DFT results

crystal, case, theory, remark, "ε̄_d(min) − EV of the V d level in the conduction band, minority spin [eV]", bottom of the minority-spin vanadium d level in the conduction band above the valence band edge [eV], upper edge of the minority-spin vanadium d level in the conduction band above the valence-band maximum [eV], occupation of the minority-spin V d state in the CB [%], fraction of the minority-spin V d conduction-band state localized on V [%]
ZnO in the P63mc structure containing 5.9×10²⁰ vanadium impurities per cubic centimeter on 1.39% of the zinc lattice positions, "periodic neutral impurities, r2SCAN lattice of the undoped host, spin-orbit coupling neglected", TASK on r2SCAN geometries, not checked against measurements, 5.21, 4.97, 5.59, 0.0, 70
SiGe (F-43m) with V on 1.56% of the Si sites (3.7×10²⁰ cm⁻³), "ordered alloy, periodic array of neutral dopants, at the undoped r2SCAN lattice, no spin-orbit coupling", DFT (r2SCAN), not checked against measurements, 1.94, 1.60, 2.27, 0.0, 32